Calculated properties

a-Si3N4 slab terminated by NH2 (4.3 nm⁻²) and NH (4.3 nm⁻²), reaction [C2H2N3]* + HfCl4 → Cl* + [C2H2N3]HfCl3 at a full inhibitor layer of 1,2,4-triazole (bound by triazole + NH2* → C2H2N3* + NH3; 3.4 per nm²), less one molecule per cell,, A = 1.16 nm² per cell
functional: r2SCAN+rVV10
remark: not checked against measurements; from a constrained structure, not a true saddle; its edge-sharing tetrahedra may be unusually reactive; one patch of a glass that a learned potential made; the slab has a lower form
apparent activation energy relative to the separated reactants: 0.24 eV
ΔE‡ (from the adsorbed state): 2.31 eV

Rh2Si (No. 62), vacancy-mediated Rh self-diffusion jump, jump distance 2.81 Å, (Δx, Δy, Δz) = (0.32, -0.5, 0.14) fractional, symmetry-equivalent Rh 4c start and end sites, dNN(Rh-Si) = 2.39 Å
functional: DFT-PBEsol
remark: not checked against measurements
forward hop barrier: 2.18 eV

bare Ru(0001), reaction HfCl4 → HfCl3* + Cl* at a full inhibitor layer of butanal (bound by butanal → C4H7O* + ½ H2; 3.8 per nm²), less one molecule per cell,, 1.57 nm² cell, gas at 10 Pa
functional: transition-state theory on optB88-vdW//r2SCAN+rVV10
remark: not checked against measurements; from a constrained structure, not a true saddle; the inhibitors move aside, over an unknown barrier; with estimated vibrations
Arrhenius activation energy at 250 °C, relative to the adsorbed state: 0.21 eV
log10 of the surface reaction rate constant relative to the adsorbed state, k in s⁻¹, T = 250 °C: 11.1
log10 of the backward rate constant (s⁻¹) at 250 °C: 6.8
log₁₀ of the forward reaction rate per surface site (s⁻¹) at 250 °C, back reaction ignored: 4.1

the gas-phase reaction Rh(iPr-amd)(chd) + H2 → RhH(chd) + HiPr-amd, chd: 1,3-cyclohexadiene, iPr-amd: N,N'-diisopropylacetamidinato
functional: transition-state theory on CCSD(T)//PBE0-D3(BJ)
remark: not checked against measurements; the saddle lies below the separated products; oxidative addition wasn't searched
log10 of the reaction frequency per molecule (s⁻¹) in 100 Pa of co-reactant at 200 °C: -7.4
log10 of the reaction frequency per molecule (s⁻¹) in 100 Pa of co-reactant at 300 °C: -4.1
log10 of the reaction frequency per molecule (s⁻¹) in 100 Pa of co-reactant at 400 °C: -1.8

gas-phase dissociative electron attachment e⁻ + VO(OMe) → V(OMe) + O⁻
functional: ωB97M-V//ωB97X-D3(BJ)
remark: not checked against measurements; unsure, as CCSD(T) disagrees
thermochemical reaction threshold ΔE(0 K): 4.89 eV

Co substituting for Si at the coincidence interface of B20 CoSi(001) with bcc Ta(110), 1.15 nm² per antisite atom, 6:15 coincidence of surface unit cells, 1° in-plane rotation, strain in Ta of 2.7% and -3.2%
functional: RPBE
remark: not checked against measurements; an idealized interface, with no sites tried inside the Ta; a lower structure may exist; the interface was relaxed in a higher electronic state
solute binding energy at the most stable site relative to a substitutional site in bulk CoSi, negative if bound: -0.99 eV

Cl-terminated Si(111) (one Cl per top Si atom) with 6.9 Cl per nm² additionally adsorbed, reaction 1/2 Cl2(g) → Cl(surface), surface area of 1.15 nm² per cell
functional: RPBE//r2SCAN+rVV10
remark: r2SCAN+rVV10 missed its lab check on metals; a rebuilt layer, which a real surface needn't reach
cumulative average reaction energy up to this coverage, starting from zero: -0.89 eV
mean ΔE_rxn from 5.2 nm⁻² up to this coverage: -1.43 eV

a-In–Ga–Zn–O with cation ratio In:Ga:Zn = 1:2:1, In atom (neighbours O at 2.08, 2.08, 2.09, 2.16 and 2.27 Å; nearest metal Zn at 2.96 Å; 4.05 Å from the defect) at interstitial H (charge 0; as H on metal; nearest metals Zn at 1.8 Å, Ga at 2.5 Å, Ga at 2.9 Å, Ga at 3.0 Å and Ga at 3.1 Å)
functional: DFT (r2SCAN)
remark: a learned potential made the glass; this form is never the stable one in HSE06
s-like net spin within the atom's PAW radius: -0.001 electrons
p spin population ρp inside the atom's PAW sphere: 0.000 electrons
d contribution to the atomic spin moment inside the PAW sphere: 0.000 electrons

the reaction AlH(CH3)2Cl* + RuCl3* → Ru(CH3)Cl3* + AlH(CH3)Cl* on Al-terminated RuAl(100)
functional: harmonic transition-state theory on rev-vdW-DF2
remark: this method missed its lab check on barriers; the barrier may be too low, as DFT didn't follow the whole path
log10 of the site-normalized backward rate constant in s⁻¹ at unit coverages, 300 °C: 6.3

Al (Fm-3m), cleavage through a sheet of Sc on Al sites in the (111) plane, 3.63 Sc per nm² or 1 per 4 primitive cells of the plane, neutral cell, cut between atomic planes 2.30 Å apart, with Sc on the relaxed surface after cleaving
functional: DFT (r2SCAN)
WF (of the face with Sc): 3.85 eV

cubic scandia, interstitial Al, using elemental reference phases for the atomic chemical potentials
functional: hybrid DFT (HSE06)
remark: a lower state may be missing; not checked against measurements
formation energy (EF = Eg/2): -0.27 eV
equilibrium charge state for a mid-gap Fermi level: 3 e
defect formation energy of the +3 charge state for EF at the valence band edge: -8.86 eV
defect formation energy of the +1 charge state for EF at the valence band edge: 0.53 eV
defect formation energy of the 0 charge state for EF at the valence band edge: 5.24 eV

titanium trialuminide (No. 139), freestanding (101) thin film (t = 0.44 nm), D022 structure, 5 atomic layers, both faces Al-terminated and cut 0.87 Å above the next Al layer, 300 K, current along [010]
functional: PBEsol on rescaled r2SCAN geometries
remark: not checked against measurements; functionals differ widely on its moments
ballistic conductance normalised to width: 4.41 G₀/nm
Sharvin conductance per unit cross section GSh/A: 0.784 ×10¹⁵ S/m²
ratio of ballistic conductance per cross-sectional area to that of the bulk: 1.43
fraction of bulk conductivity at the same constant scattering time: 1.38

bare cobalt(0001), reaction Ru(dmbd)(CO)3 → Ru(dmbd)(CO)2* + CO* (Ru(dmbd)(CO)3 = tricarbonyl(2,3-dimethylbutadiene)ruthenium), A = 0.84 nm² per cell
functional: r2SCAN+rVV10
Bader partial charge on the reacting Co atom in the transition-state structure: 0.04 e
Bader partial charge on the reacting Ru atom in the transition-state structure: 0.64 e
Bader partial charge on the reacting C atom in the transition-state structure: 0.64 e

a-In–Ga–Zn–O with cation ratio In:Ga:Zn = 1:4:1, O atom (neighbours Ga at 1.78 Å (which has 3 O), Ga at 1.90 Å (5 O), In at 2.20 Å (5 O); 2.95 Å from the defect) at an O vacancy (charge +1; the missing O was bonded to 1 In and 2 Ga; nearest metals Ga at 1.5 Å, Ga at 1.8 Å, In at 2.2 Å, Ga at 3.4 Å and In at 3.4 Å)
functional: DFT (r2SCAN)
remark: not checked against measurements; a learned potential made the glass; this form is never the stable one in HSE06
isotropic component of the ¹⁷O hyperfine tensor: -35.6 MHz
¹⁷O hyperfine principal value (smallest in magnitude): -20.3 MHz
principal ¹⁷O HFCC (middle in magnitude): -20.7 MHz
largest-magnitude ¹⁷O A-tensor principal component: -65.7 MHz

monoclinic ZrO2 (P21/c), F on O's site, charge 0, spin 1/2, on the O site with 3 Zr at a mean 2.09 Å, about C1 symmetry, nucleus: Zr with 7 O at 2.06 to 2.25 Å, 3.41 Å from the atom with the most spin
functional: PBEsol on HSE06 geometries
remark: hardly checked against measurements for such a metal; much of the isotropic part may be the PAW potential's error; the isotropic part is numerically unsure by about 3 MHz; the orbital term is left out, and may be large; the isotropic part lacks core polarization
a_iso(⁹¹Zr): -5.07 MHz

the gas-phase reaction [ZnH(vinyl)]2 → 2 ZnH(vinyl)
functional: ωB97M-V//PBE0-D3(BJ)
remark: not checked against measurements
Δ_dissH(298 K): 35.7 kJ mol⁻¹
ΔrG (298 K, 1 bar): -9 kJ mol⁻¹
ΔrG (500 K, 1 bar): -42 kJ mol⁻¹
ΔrG (700 K, 1 bar): -74 kJ mol⁻¹

Sb_4 on 2D hexagonal BN (monolayer), before reaction with the surface
functional: rev-vdW-DF2
remark: the same calculation in r2SCAN+rVV10 missed its lab check
energy of the heaped or upright form less the flat-lying form: -1.75 eV

Pt/Mo(110) (single adatom)
functional: r2SCAN+rVV10
distance to the closest Mo atom at the transition state for the easiest surface hop: 2.46 Å
saddle-point height over the outermost atom of the clean surface, lowest-energy hopping path: 1.97 Å
Bader partial charge at the lowest-barrier hop's transition state: -0.79 e
absolute value of the Hirshfeld-projected spin moment on the adatom, easiest-hop TS: 0.00 μ_B

(Ca, Hf) co-doped layered hexagonal AlN with 25% Ca and 25% Hf on the cation sites, layers held flat, fully relaxed, single Al24Ca12Hf12N48 SQS
functional: r2SCAN+rVV10
remark: not checked against measurements
total energy difference with respect to the wurtzite phase: 101.6 meV per formula unit

wurtzite AlN co-doped with Ca (8.33% of cation sites) and Ti (8.33% of cation sites), fully relaxed, single Al40Ca4Ti4N48 SQS
functional: DFT-PBEsol
low-frequency dielectric constant for E ⊥ c, clamped cell: 9.60
static dielectric constant along c at fixed strain: 12.18

solution-phase reaction H2O2 + Zr(OH)3(OZrF3) → ZrF3(OOH) + Zr(OH)4 (solvent: water), 1 M undissociated species in pure water, implicit solvent only
functional: DLPNO-CCSD(T)/CBS//B3LYP-D4 plus ωB97M-V/SMD solvation
remark: checked against only a few measurements
Gibbs free energy of reaction at 25 °C: 8.8 kJ mol⁻¹

wurtzite ZnO (P63mc), N on O's site next to a vacancy of Zn, charge 0, spin 1/2, about C1 symmetry, nucleus: Zn with 4 O at 1.93 to 2.07 Å, 2.9 Å from the atom with the most spin
functional: r2SCAN on HSE06 geometries
remark: this charge is never the stable one; the isotropic part lacks core polarization
⁶⁷Zn Fermi contact parameter a: 1.85 MHz
Zn-67 anisotropic HFCC A_dip (A∥ = A_iso + 2A_dip): 0.59 MHz

am-SiO2 with a surface OH concentration of 4.1 per nm², N atom (in a molecule with no bond to the surface; bonded to C and N; accepting an H bond from O) of intact adsorbed 1,2,4-triazole, surface concentration Γ = 0.69 nm⁻²
functional: r2SCAN on r2SCAN+rVV10 geometries
remark: one small patch, and a learned potential made the glass; the surface is metastable, as it has a lower form
initial-state Bader charge of N (no core hole): -0.75 e
Bader charge on core-ionised N, counting the hole's positive charge: -0.74 e
screening electrons gained by the adsorbate with the core hole (Bader count, which overstates charge transfer): 0.11

Pca2₁ HfO2 with La on 6.25% and Nb on 6.25% of the cation sites, biaxially strained (-2%) (001) film, one Hf28La2Nb2O64 special quasi-random supercell, monodomain state, direction 1 the long axis and direction 3 the polar axis, with P measured from fluorite
functional: r2SCAN+rVV10
remark: not checked against measurements
e33: -0.99 C/m2
e31: -1.08 C/m2
e32: -1.42 C/m2
e15: -0.04 C/m2
e24: 0.88 C/m2

amorphous phase of InGaZnO4 (270 K/ps quench), Ga atom (bonded to 5 O at 1.92 to 2.04 Å), defect-free quenched configuration #7
functional: LAK on r2SCAN geometries
remark: such values missed their lab check; a learned potential made the glass
⁷¹Ga C_Q: 16.1 MHz

gaseous TaHF2, name: difluorohydridotantalum
functional: ωB97M-V without VV10//ωB97X-D3(BJ)
remark: not checked against measurements; a ground state's spin is unsure
mean static electronic polarizability volume α′: 6.95 Å^3

a-SiCN:H (39 at.% H, Si36N22C28H54), one Kr atom
functional: rev-vdW-DF2 on r2SCAN+rVV10 geometries
remark: not checked against measurements; the glass is a bond-switching model
energy barrier for permeation from the gas phase to the highest saddle point on the most favourable path through the glass, median across 5 simulation cells: 1.00 eV
median diffusion barrier over 5 cells (highest point on the lowest-barrier path through the glass, relative to the lowest-energy site): 1.03 eV

monoclinic Hf0.5Zr0.5O2, space group P21/c, with Ti substituted on 37.5% of the cation sublattice, fully relaxed, single Ti12Hf10Zr10O64 SQS
functional: r2SCAN+rVV10
mean BEC of Ti: 5.19 e
mean BEC of Hf: 5.32 e
mean BEC of Zr: 5.42 e
mean BEC of O: -2.65 e

wurtzite cadmium selenide (No. 186), S atom occupying a Se lattice site
functional: r2SCAN+rVV10
Bader charge of the S atom in charge state 0: -0.93 e

SiMe3(NMe2) adsorbed on bare TiN(111), ending in Ti, associative (non-dissociative) adsorption at 1.08 nm⁻²
functional: rev-vdW-DF2
remark: the same calculation in r2SCAN+rVV10 missed its lab check; at best metastable, as a reacted form is lower in r2SCAN+rVV10
electronic adsorption energy ΔE_ads, exothermic negative: -1.01 eV

amorphous In-Ga-Zn oxide (In:Ga:Zn = 2:1:1), O atom (bonded to 3 In and 1 Zn; 3.21 Å from the defect) at an O vacancy holding one H (charge +1; as H on metal; the missing O was bonded to 3 In and 1 Zn; nearest metals Zn at 1.9 Å, In at 2.2 Å, In at 2.4 Å, In at 2.6 Å and In at 3.5 Å)
functional: DFT (r2SCAN)
remark: such values missed their lab check; a learned potential made the glass; the sign means little, as η is near 1
NQCC C_Q for ¹⁷O: -2.41 MHz
ηQ: 0.99

TS1 structure for attack of H2SO4 on Si(OH)2F-OSi(OH)3 (a molecular model of SiO2) leading to Si–O cleavage in water, 3 further explicit waters, etchant at 1 mol/L, its parts already together, associative path; at this point: Si-O forms and H transfer
functional: ωB97M-V/SMD//B3LYP-D4
Wiberg bond order (WBO) of the silicon–oxygen bond to the leaving group: 0.67
intrinsic atomic orbital (IAO) charge on the Si center: 1.94 e
IAO atomic charge on the departing O atom: -1.02 e
Wiberg bond index of the forming Si–O bond: 0.34